Relaxed structures from a DFT study of the ligand transfer F* + SiCl(CH3)3 → Cl* + SiF(CH3)3, which hands Cl to a top Zn atom (originally bonded to 5 F) on ZnF2(110)

They can include metastable forms and reference structures, such as a clean host or a free molecule. Learned potentials proposed many of the starting structures, and made any amorphous part.

A slab (C3ClF96H9SiZn48), relaxed in r2SCAN+rVV10 with the first 40 atoms held:
158
Lattice="13.2354 0 0 6.6177 12.4841 0 0 0 27.5" pbc="T T F"
F 0.038 0 6
F 6.654 0 6
F 6.655 3.121 6
F 13.273 3.121 6
F 6.655 6.242 6
F 13.272 6.242 6
F 6.656 9.364 6
F 13.272 9.363 6
F 4.474 1.561 6.997
F 11.092 1.561 6.997
F 4.474 4.682 6.997
F 11.091 4.682 6.997
F 4.474 7.803 6.997
F 11.091 7.803 6.997
F 11.091 10.924 6.997
F 17.709 10.924 6.997
Zn 6.56 1.561 7.133
Zn 13.178 1.561 7.133
Zn 6.56 4.682 7.133
Zn 13.178 4.682 7.133
Zn 6.56 7.803 7.133
Zn 13.178 7.803 7.133
Zn 6.56 10.924 7.133
Zn 13.178 10.924 7.133
F 2.024 1.561 7.246
F 8.642 1.561 7.245
F 8.642 4.682 7.246
F 15.259 4.682 7.246
F 8.642 7.803 7.246
F 15.259 7.803 7.245
F 8.642 10.924 7.246
F 15.259 10.924 7.246
Zn 3.267 0 7.311
Zn 9.885 0 7.311
Zn 3.267 3.121 7.311
Zn 9.884 3.121 7.311
Zn 9.884 6.242 7.311
Zn 16.502 6.242 7.311
Zn 9.884 9.363 7.311
Zn 16.502 9.363 7.311
F 13.082 -0.001 8.559
F 6.466 3.122 8.56
F 13.084 3.122 8.559
F 6.466 6.244 8.561
F 13.082 6.244 8.559
F 6.465 9.362 8.56
F 13.082 9.362 8.558
F 13.081 12.482 8.558
F 3.402 3.123 9.263
F 10.019 3.141 9.264
F 3.399 6.242 9.265
F 10.01 6.25 9.281
F 10.016 9.339 9.271
F 16.634 9.365 9.265
F 10.023 12.479 9.26
F 16.64 12.48 9.261
F 1.322 1.562 10.44
F 7.938 1.556 10.435
F 14.56 4.681 10.445
F 14.559 7.804 10.448
F 7.935 10.923 10.449
F 14.56 10.924 10.444
Zn 3.31 1.565 10.546
Zn 9.929 1.56 10.533
F 7.936 4.684 10.468
F 7.935 7.802 10.485
Zn 9.928 10.915 10.545
Zn 0.001 0.001 10.56
Zn 6.618 0.001 10.558
Zn 6.619 3.119 10.561
Zn 13.235 3.12 10.562
Zn 3.308 4.684 10.559
Zn 9.926 4.698 10.596
Zn 6.612 6.241 10.56
Zn 13.232 6.24 10.555
Zn 9.926 7.788 10.62
Zn 16.543 7.803 10.554
Zn 6.615 9.364 10.559
Zn 13.233 9.364 10.552
Zn 16.545 10.923 10.558
F 5.295 1.558 10.669
F 11.917 1.559 10.669
F 5.291 4.675 10.663
F 11.92 4.679 10.678
F 5.291 7.807 10.663
F 11.921 7.805 10.69
F 11.919 10.925 10.675
F 18.529 10.928 10.669
F 3.213 0.01 11.83
F 9.835 3.091 11.829
F 3.221 3.125 11.855
F 9.865 6.23 11.915
F 16.466 6.248 11.86
F 9.842 9.39 11.856
F 16.463 9.362 11.86
F 16.459 12.481 11.852
F 0.135 0.007 12.566
F 6.781 0.005 12.563
F 6.734 3.102 12.562
F 13.403 3.109 12.566
F 6.686 6.235 12.56
F 13.417 6.234 12.555
F 6.699 9.383 12.567
F 13.419 9.377 12.558
Zn 3.359 0.023 13.774
Zn 3.351 3.134 13.805
Zn 9.976 3.098 13.775
F 11.235 4.629 13.814
Zn 3.351 6.248 13.809
F 11.234 7.825 13.799
Zn 9.966 9.383 13.821
Zn 16.583 9.36 13.807
F 11.228 10.959 13.833
Zn 16.589 12.473 13.801
F 11.219 1.542 13.895
F 4.598 1.575 13.89
F 4.591 4.689 13.923
Zn 9.987 6.234 13.935
F 4.592 7.809 13.948
F 8.731 7.823 13.949
Zn 13.285 7.804 13.931
F 17.83 10.913 13.933
Zn 6.68 1.562 13.994
Zn 13.298 1.562 13.995
F 8.736 4.618 13.99
Zn 6.681 4.679 13.987
Zn 13.283 4.678 13.987
Zn 6.68 7.801 13.968
Zn 6.68 10.926 13.987
Zn 13.292 10.929 13.974
F 8.762 1.54 14.124
F 2.147 1.575 14.125
F 15.372 4.693 14.126
F 15.368 7.806 14.123
F 15.373 10.915 14.128
F 8.756 10.971 14.07
F 6.591 3.12 15.137
F 13.22 3.123 15.139
F 6.638 6.247 15.13
F 13.193 6.261 15.116
F 6.688 9.359 15.141
F 13.169 9.354 15.123
F 13.202 12.478 15.133
F 19.835 12.482 15.138
H 10.972 9.32 15.797
H 9.139 9.164 16.025
Cl 9.974 6.025 16.383
C 10.127 9.234 16.494
H 10.133 10.148 17.093
H 12.84 7.512 17.151
Si 10.44 7.744 17.566
C 12.213 7.577 18.042
H 12.379 6.682 18.645
H 8.21 7.701 18.603
H 12.527 8.448 18.623
C 9.237 7.642 18.968
H 9.352 6.71 19.523
H 9.402 8.472 19.66

A slab (C3ClF96H9SiZn48), relaxed in r2SCAN+rVV10 with the first 40 atoms held:
158
Lattice="13.2354 0 0 6.6177 12.4841 0 0 0 27.5" pbc="T T F"
F 0.038 0 6
F 6.654 0 6
F 6.655 3.121 6
F 13.273 3.121 6
F 6.655 6.242 6
F 13.272 6.242 6
F 6.656 9.364 6
F 13.272 9.363 6
F 4.474 1.561 6.997
F 11.092 1.561 6.997
F 4.474 4.682 6.997
F 11.091 4.682 6.997
F 4.474 7.803 6.997
F 11.091 7.803 6.997
F 11.091 10.924 6.997
F 17.709 10.924 6.997
Zn 6.56 1.561 7.133
Zn 13.178 1.561 7.133
Zn 6.56 4.682 7.133
Zn 13.178 4.682 7.133
Zn 6.56 7.803 7.133
Zn 13.178 7.803 7.133
Zn 6.56 10.924 7.133
Zn 13.178 10.924 7.133
F 2.024 1.561 7.246
F 8.642 1.561 7.245
F 8.642 4.682 7.246
F 15.259 4.682 7.246
F 8.642 7.803 7.246
F 15.259 7.803 7.245
F 8.642 10.924 7.246
F 15.259 10.924 7.246
Zn 3.267 0 7.311
Zn 9.885 0 7.311
Zn 3.267 3.121 7.311
Zn 9.884 3.121 7.311
Zn 9.884 6.242 7.311
Zn 16.502 6.242 7.311
Zn 9.884 9.363 7.311
Zn 16.502 9.363 7.311
F 6.464 0.001 8.558
F 13.081 0.002 8.559
F 6.465 3.123 8.559
F 13.084 3.121 8.56
F 6.466 6.241 8.56
F 13.083 6.241 8.56
F 6.466 9.362 8.56
F 13.084 9.363 8.559
F 3.402 0.004 9.262
F 10.02 0.006 9.26
F 3.398 3.12 9.265
F 10.01 3.144 9.271
F 3.397 6.242 9.265
F 10.006 6.236 9.281
F 10.014 9.343 9.264
F 16.636 9.36 9.263
F 1.323 1.561 10.449
F 14.558 4.679 10.45
F 14.559 7.803 10.445
F 7.936 10.929 10.441
F 14.557 10.923 10.442
F 7.932 1.56 10.453
Zn 9.925 1.569 10.545
F 7.933 4.683 10.487
F 7.933 7.801 10.472
Zn 9.926 10.924 10.533
Zn 16.544 10.92 10.547
Zn 13.233 0.001 10.562
Zn 3.307 1.562 10.559
Zn 6.612 3.12 10.555
Zn 13.232 3.12 10.559
Zn 3.306 4.682 10.554
Zn 9.925 4.696 10.618
Zn 6.61 6.244 10.558
Zn 13.23 6.243 10.558
Zn 9.925 7.786 10.597
Zn 16.542 7.801 10.559
Zn 6.617 9.365 10.561
Zn 13.233 9.363 10.56
Zn 13.234 12.482 10.559
F 5.292 1.556 10.666
F 11.917 1.56 10.675
F 5.29 4.679 10.662
F 11.919 4.679 10.684
F 5.29 7.808 10.663
F 11.917 7.805 10.676
F 11.914 10.925 10.664
F 18.529 10.926 10.666
F 9.834 9.394 11.828
F 16.456 12.474 11.832
F 3.223 0.004 11.852
F 3.232 3.123 11.86
F 9.843 3.096 11.856
F 16.468 6.237 11.861
F 9.857 6.252 11.916
F 16.462 9.36 11.856
F 6.691 3.106 12.563
F 13.41 3.106 12.566
F 6.685 6.249 12.563
F 13.413 6.248 12.553
F 6.725 9.381 12.565
F 13.398 9.376 12.562
F 6.769 12.481 12.568
F 13.359 12.475 12.564
Zn 3.348 0.012 13.8
Zn 3.348 3.126 13.808
Zn 9.984 3.104 13.819
F 11.233 4.659 13.793
Zn 3.341 6.237 13.811
F 11.231 7.857 13.81
Zn 9.973 9.387 13.775
Zn 16.591 9.351 13.805
Zn 16.586 12.461 13.776
F 11.218 1.523 13.873
F 4.593 1.573 13.933
Zn 6.678 4.682 13.949
Zn 9.979 6.252 13.935
F 4.594 7.787 13.935
F 11.214 10.946 13.897
F 17.831 10.911 13.9
F 8.745 1.519 14.032
Zn 6.675 1.557 13.98
Zn 13.288 1.557 13.986
F 4.593 4.681 13.956
F 8.733 4.66 13.976
Zn 13.28 4.681 13.956
Zn 6.68 7.806 13.987
Zn 13.283 7.807 13.98
F 8.731 7.865 13.987
Zn 6.677 10.922 13.998
Zn 13.293 10.923 13.994
F 2.136 1.57 14.129
F 15.368 4.674 14.12
F 15.374 7.8 14.118
F 8.759 10.942 14.121
F 15.379 10.909 14.123
F 6.603 0.004 15.137
F 13.212 0.002 15.139
F 6.685 3.129 15.139
F 13.153 3.127 15.132
F 6.664 6.229 15.134
F 13.221 6.235 15.113
F 6.593 9.361 15.141
F 13.209 9.363 15.135
H 9.089 3.119 15.89
H 10.923 3.329 16.006
Cl 10.187 6.473 16.369
C 9.964 3.263 16.536
H 7.268 4.985 17.11
H 10.021 2.376 17.173
Si 9.665 4.783 17.569
C 7.886 4.989 18.009
H 7.712 5.929 18.537
H 11.877 4.849 18.643
H 7.564 4.166 18.653
C 10.844 4.891 18.992
H 10.708 5.817 19.553
H 10.68 4.054 19.674

A slab (C3ClF96H9SiZn48), relaxed in r2SCAN+rVV10 with the first 40 atoms held:
158
Lattice="13.2354 0 0 6.6177 12.4841 0 0 0 27.5" pbc="T T F"
F 0.038 0 6
F 6.654 0 6
F 6.655 3.121 6
F 13.273 3.121 6
F 6.655 6.242 6
F 13.272 6.242 6
F 6.656 9.364 6
F 13.272 9.363 6
F 4.474 1.561 6.997
F 11.092 1.561 6.997
F 4.474 4.682 6.997
F 11.091 4.682 6.997
F 4.474 7.803 6.997
F 11.091 7.803 6.997
F 11.091 10.924 6.997
F 17.709 10.924 6.997
Zn 6.56 1.561 7.133
Zn 13.178 1.561 7.133
Zn 6.56 4.682 7.133
Zn 13.178 4.682 7.133
Zn 6.56 7.803 7.133
Zn 13.178 7.803 7.133
Zn 6.56 10.924 7.133
Zn 13.178 10.924 7.133
F 2.024 1.561 7.246
F 8.642 1.561 7.245
F 8.642 4.682 7.246
F 15.259 4.682 7.246
F 8.642 7.803 7.246
F 15.259 7.803 7.245
F 8.642 10.924 7.246
F 15.259 10.924 7.246
Zn 3.267 0 7.311
Zn 9.885 0 7.311
Zn 3.267 3.121 7.311
Zn 9.884 3.121 7.311
Zn 9.884 6.242 7.311
Zn 16.502 6.242 7.311
Zn 9.884 9.363 7.311
Zn 16.502 9.363 7.311
F 6.459 0.003 8.558
F 6.466 3.126 8.565
F 13.079 3.121 8.558
F 6.468 6.242 8.571
F 13.077 6.241 8.557
F 6.464 9.36 8.563
F 13.076 9.362 8.557
F 19.696 12.482 8.558
F 10.03 0.014 9.261
F 3.415 3.124 9.263
F 10.012 3.134 9.275
F 3.414 6.242 9.265
F 10.017 6.226 9.272
F 10.021 9.356 9.263
F 16.656 9.358 9.26
F 10.029 12.483 9.262
F 1.326 1.558 10.427
F 7.937 1.561 10.45
F 14.561 4.683 10.432
F 14.562 7.803 10.426
F 7.943 10.925 10.435
F 14.556 10.922 10.42
F 7.935 4.691 10.493
F 7.935 7.796 10.465
Zn 9.93 10.924 10.55
Zn 16.547 10.924 10.534
Zn 0.001 0 10.557
Zn 3.311 1.558 10.551
Zn 9.929 1.573 10.575
Zn 6.619 3.121 10.563
Zn 13.239 3.12 10.553
Zn 3.312 4.682 10.556
Zn 9.931 4.678 10.61
Zn 6.619 6.244 10.587
Zn 13.239 6.244 10.552
Zn 9.93 7.795 10.554
Zn 16.548 7.8 10.559
Zn 6.622 9.364 10.561
Zn 13.241 9.363 10.557
Zn 13.238 12.483 10.557
F 5.296 1.558 10.676
F 11.923 1.562 10.68
F 5.298 4.689 10.693
F 11.925 4.682 10.69
F 5.299 7.801 10.696
F 11.922 7.804 10.679
F 11.917 10.919 10.675
F 18.536 10.922 10.681
F 3.204 3.116 11.844
F 9.835 9.371 11.839
F 16.43 9.367 11.838
F 16.443 12.464 11.826
F 3.22 0.001 11.851
F 9.844 3.108 11.882
F 16.44 6.24 11.853
F 9.846 6.269 11.863
F 0.182 0 12.559
F 6.732 3.106 12.566
F 13.443 3.119 12.557
F 6.729 6.259 12.632
F 13.434 6.26 12.556
F 6.783 9.374 12.566
F 13.414 9.359 12.563
F 13.374 12.46 12.559
Zn 3.365 0.007 13.8
F 11.246 1.521 13.796
Zn 3.342 3.114 13.792
F 4.606 4.651 13.825
F 11.252 4.701 13.753
Zn 3.388 6.238 13.8
Zn 9.999 6.253 13.833
F 4.605 7.826 13.809
Zn 9.975 9.379 13.784
Zn 16.578 9.363 13.787
Zn 16.604 12.47 13.774
F 4.6 1.563 13.896
Zn 9.995 3.108 13.872
Zn 13.306 4.686 13.938
F 11.233 7.834 13.866
F 11.225 10.925 13.878
F 17.839 10.915 13.861
Zn 6.695 1.528 13.976
F 8.757 1.504 14.041
Zn 13.29 1.574 13.988
Zn 6.686 4.644 13.987
F 8.741 4.7 13.972
Zn 6.679 7.846 14.004
Zn 13.313 7.801 13.98
Zn 13.302 10.911 13.994
Zn 6.685 10.957 13.976
F 2.144 1.563 14.133
F 15.396 4.692 14.144
F 8.759 7.836 14.074
F 8.774 10.942 14.128
F 15.385 10.913 14.127
F 15.401 7.785 14.153
F 13.207 0.023 15.136
F 6.654 3.074 15.139
F 13.194 3.149 15.123
F 13.188 6.23 15.122
F 13.225 9.348 15.136
F 6.595 9.419 15.133
F 13.199 12.465 15.136
Cl 6.508 6.238 15.677
F 10.148 3.157 15.93
H 11.117 6.044 15.934
H 9.274 6.121 16.017
C 10.214 5.904 16.542
Si 10.16 4.179 17.24
H 10.277 6.647 17.341
H 7.734 3.927 17.415
H 12.565 3.855 17.486
C 11.704 3.746 18.149
C 8.572 3.821 18.108
H 11.678 2.714 18.501
H 8.558 2.803 18.502
H 8.414 4.509 18.941
H 11.848 4.396 19.015

A slab (C3ClF96H9SiZn48), relaxed in r2SCAN+rVV10 with the first 40 atoms held:
158
Lattice="13.2354 0 0 6.6177 12.4841 0 0 0 27.5" pbc="T T F"
F 0.038 0 6
F 6.654 0 6
F 6.655 3.121 6
F 13.273 3.121 6
F 6.655 6.242 6
F 13.272 6.242 6
F 6.656 9.364 6
F 13.272 9.363 6
F 4.474 1.561 6.997
F 11.092 1.561 6.997
F 4.474 4.682 6.997
F 11.091 4.682 6.997
F 4.474 7.803 6.997
F 11.091 7.803 6.997
F 11.091 10.924 6.997
F 17.709 10.924 6.997
Zn 6.56 1.561 7.133
Zn 13.178 1.561 7.133
Zn 6.56 4.682 7.133
Zn 13.178 4.682 7.133
Zn 6.56 7.803 7.133
Zn 13.178 7.803 7.133
Zn 6.56 10.924 7.133
Zn 13.178 10.924 7.133
F 2.024 1.561 7.246
F 8.642 1.561 7.245
F 8.642 4.682 7.246
F 15.259 4.682 7.246
F 8.642 7.803 7.246
F 15.259 7.803 7.245
F 8.642 10.924 7.246
F 15.259 10.924 7.246
Zn 3.267 0 7.311
Zn 9.885 0 7.311
Zn 3.267 3.121 7.311
Zn 9.884 3.121 7.311
Zn 9.884 6.242 7.311
Zn 16.502 6.242 7.311
Zn 9.884 9.363 7.311
Zn 16.502 9.363 7.311
F 6.459 0.002 8.556
F 6.466 3.125 8.563
F 13.079 3.121 8.557
F 6.469 6.244 8.572
F 13.078 6.244 8.557
F 6.466 9.359 8.563
F 13.079 9.364 8.556
F 19.694 12.482 8.556
F 10.03 0.002 9.261
F 3.418 3.125 9.261
F 10.018 3.138 9.264
F 3.413 6.242 9.264
F 10.014 6.253 9.277
F 10.015 9.341 9.271
F 16.651 9.362 9.262
F 10.032 12.477 9.259
F 1.324 1.561 10.424
F 7.941 1.557 10.433
F 14.563 4.681 10.427
F 14.561 7.804 10.43
F 7.937 10.925 10.44
F 14.561 10.927 10.426
Zn 3.312 1.562 10.542
Zn 9.931 1.563 10.543
F 7.937 4.691 10.476
F 7.936 7.795 10.496
Zn 9.93 10.914 10.549
Zn 0.002 0.002 10.554
Zn 6.62 0.001 10.554
Zn 6.624 3.121 10.563
Zn 13.242 3.121 10.558
Zn 3.313 4.684 10.559
Zn 9.931 4.695 10.582
Zn 6.617 6.241 10.588
Zn 13.237 6.241 10.551
Zn 9.931 7.793 10.617
Zn 16.547 7.803 10.555
Zn 6.619 9.363 10.559
Zn 13.24 9.365 10.551
Zn 16.547 10.927 10.55
F 5.3 1.561 10.68
F 11.919 1.563 10.674
F 5.299 4.682 10.691
F 11.924 4.678 10.679
F 5.298 7.799 10.69
F 11.926 7.806 10.69
F 11.923 10.923 10.678
F 18.532 10.927 10.675
F 3.212 0.009 11.829
F 9.838 -0.001 11.849
F 3.196 3.118 11.841
F 9.836 3.102 11.836
F 16.439 9.37 11.844
F 9.863 6.225 11.896
F 16.444 6.247 11.853
F 9.842 9.389 11.858
F 13.429 6.232 12.55
F 0.148 0.018 12.558
F 6.773 3.103 12.564
F 13.419 3.119 12.564
F 6.718 6.231 12.628
F 6.728 9.387 12.563
F 13.442 9.371 12.556
F 13.409 12.477 12.558
Zn 3.371 0.015 13.774
Zn 3.344 3.124 13.791
Zn 9.978 3.106 13.785
F 11.24 4.637 13.842
F 4.606 4.659 13.814
Zn 3.388 6.246 13.801
F 4.604 7.837 13.832
F 11.246 7.827 13.776
Zn 9.978 9.378 13.83
Zn 16.573 9.369 13.791
F 11.237 10.946 13.837
Zn 16.603 12.479 13.798
F 4.603 1.567 13.859
F 11.228 1.556 13.881
Zn 10 6.233 13.897
F 8.736 7.821 13.946
Zn 13.301 7.797 13.932
F 17.834 10.92 13.899
Zn 6.686 1.529 13.977
Zn 13.305 1.576 13.995
Zn 6.687 4.638 14.006
F 8.751 4.633 14.043
Zn 13.301 4.682 13.982
Zn 6.685 7.84 13.985
Zn 13.3 10.912 13.979
Zn 6.687 10.957 13.967
F 8.773 1.538 14.126
F 2.153 1.568 14.127
F 15.398 4.701 14.145
F 15.392 7.795 14.14
F 15.38 10.922 14.135
F 8.767 10.971 14.073
F 13.206 0.017 15.132
F 6.585 3.063 15.135
F 13.237 3.134 15.14
F 13.193 6.257 15.11
F 13.185 9.34 15.124
F 6.683 9.416 15.136
F 13.199 12.458 15.132
Cl 6.522 6.249 15.666
H 10.982 9.303 15.889
F 10.122 6.343 15.977
H 9.141 9.195 16.023
C 10.112 9.092 16.525
H 12.731 7.279 17.212
Si 10.282 7.388 17.26
H 10.127 9.86 17.303
C 11.959 7.08 17.957
H 7.932 7.278 17.988
H 12.063 6.042 18.28
C 8.894 6.981 18.406
H 8.856 5.909 18.607
H 12.134 7.723 18.823
H 9.029 7.496 19.361
